Simulation summary

With PW6B95-D3(BJ)//ωB97X-D3(BJ) (ωB97X-V for some structures), we obtain for WF6 + In(CH3)3 → W(CH3)F5 + In(CH3)2F (gas-phase ligand exchange) (remark: not checked against measurements; the saddle lies below the separated products) an activation enthalpy at 298 K (from separated reactants, singlet path) of 44.7 kJ/mol.
Calculations on Mo_B in c-BAs (uncharged, spin moment 1 μB per defect, 1e20 defects per cm³) with r²SCAN + T-matrix and Boltzmann transport (remark: this method missed its lab check; leaves out scattering by the defect's spin or reorientation; rough, as its electronic state depends on the k-points) yield a lattice thermal conductivity at 200 K of 156 W/(m K), a lattice thermal conductivity at 400 K of 104 W/(m K) and a lattice thermal conductivity at 600 K of 84.7 W/(m K).
Calculations on Pt(MeCp)Me3 adsorbed on bare GaAs(110) (intact molecule, surface coverage 0.74 nm^-2) with r²SCAN+rVV10 (remark: partly dissociated, with a bond stretched by over 18%) yield a deformation energy of the surface of 0.52 eV, a deformation energy of the adsorbate of 2.02 eV, an interaction energy of the deformed adsorbate and surface of -3.58 eV and a nonlocal dispersion term of the adsorption energy of -0.63 eV.
Calculations on an O atom (bonded to 3 In and 1 Ga; 3.93 Å from the defect) at interstitial H (charge +1; as a hydroxyl; nearest metals In at 2.4 Å, In at 2.6 Å, Ga at 2.8 Å, In at 2.8 Å and In at 3.0 Å) in amorphous InGaO_x (In/Ga = 3/1) with HSE06 on r²SCAN geometries (remark: such values missed their lab check; a learned potential made the glass; includes a lasting rearrangement of the glass) yield a quadrupole coupling C_Q of ¹⁷O of 1.92 MHz.
Calculations on the reaction CH3CHC* → CH2CHC* + H* on Ir(100) with harmonic transition-state theory on optB88-vdW//rev-vdW-DF2 (remark: the same calculation in rev-vdW-DF2 missed its lab check on barriers) yield a log10 of the forward rate constant in s⁻¹ (200 °C) of 6.1, a log10 of the forward rate constant in s⁻¹ (300 °C) of 7.2, a log10 of the forward rate constant in s⁻¹ (400 °C) of 8.0 and a log10 of the backward rate constant in s⁻¹ (300 °C, per site at unit coverages) of 5.1.
With r²SCAN on HSE06 geometries, we obtain for the Ga_Al–Ti_Al pair in 2H-AlN (charge 0, spin 1/2, about C1 symmetry, nucleus: Ti with 4 N at 1.96 to 2.05 Å, part of the defect and with the most spin) (remark: not checked against measurements) a quadrupole coupling eQVzz/h of ⁴⁷Ti of -30.9 MHz.
Calculations on cyclo[C(CH3)(SiI)CHCHCHCH]* → cyclo[C(CH3)(Si)CHCHCHCH]* + I* on the Sc/Si-terminated ScSi(010) surface (axes c < a < b) with RPBE//rev-vdW-DF2 (remark: not checked against measurements) yield a reaction energy (each species adsorbed separately) of -2.81 eV.
With r2SCAN, we obtain for Ta_i in monoclinic HfO2 (ground-state configuration in each charge state) (remark: not checked against measurements) a transition level above valence band (0/-1) of 4.23 eV, a pressure coefficient of the transition level's height above the valence band (0/-1) of 13 meV/GPa and a pressure coefficient of the transition level's depth below the conduction band (0/-1) of -8 meV/GPa.
Calculations on an O atom (bonded to 2 In, 1 Ga and 1 Zn; 3.24 Å from the defect) at an O vacancy (charge 0; the missing O was bonded to 1 In and 2 Ga; nearest metals Ga at 1.5 Å, Ga at 1.7 Å, In at 2.7 Å, Ga at 3.3 Å and Zn at 3.6 Å) in amorphous phase of In-Ga-Zn-O with 3:2:1 cation stoichiometry with LAK on r²SCAN geometries (remark: such values missed their lab check; a learned potential made the glass; the sign means little, as η is near 1) yield a quadrupole coupling C_Q of ¹⁷O of -2.60 MHz.
Calculations on an O atom (bonded to 1 In and 3 Zn; 3.23 Å from the defect) at an O vacancy (charge 0; the missing O was bonded to 2 In and 1 Zn; nearest metals In at 2.0 Å, In at 2.1 Å, Zn at 2.6 Å, Zn at 2.8 Å and Zn at 3.4 Å) in amorphous InZnO_x (In/Zn = 1/3) with LAK on r²SCAN geometries (remark: such values missed their lab check; a learned potential made the glass; it may ionize in a larger cell) yield a quadrupole coupling C_Q of ¹⁷O of 1.93 MHz.
With LAK with a full core hole on r²SCAN geometries, we obtain for an O atom (neighbours Ga at 1.83 Å (which has 4 O), Zn at 1.90 Å (3 O), In at 2.08 Å (6 O); 2.93 Å from the defect) at an O vacancy (charge 0; the missing O was bonded to 2 Ga and 2 Zn; nearest metals Ga at 1.5 Å, Ga at 1.6 Å, Zn at 2.5 Å, Zn at 3.3 Å and Zn at 3.6 Å) in InGaZnO4 (amorphous, low density, 5.24 g/cm³) (remark: such values missed their lab check; a learned potential made the glass) a shift of the onset of the O K-edge absorption (relative to the same atom without the defect) of -0.41 eV and a shift of the centroid of the O K-edge absorption (relative to the same atom without the defect) of -0.02 eV.
With r²SCAN on HSE06 geometries, we obtain for Pd_Si in β-Si3N4 (charge 0, spin 1, about C1 symmetry, nucleus: N with 2 Si at 1.72 to 1.73 Å and 1 Pd at 1.98 Å, 1.98 Å from the atom with the most spin) (remark: the ground state is unsure; in a test radical the isotropic part was over 25% off the all-electron value) an isotropic ¹⁴N hyperfine coupling a of 9.38 MHz and an axial ¹⁴N hyperfine coupling b (A∥ = a + 2b) of 3.44 MHz.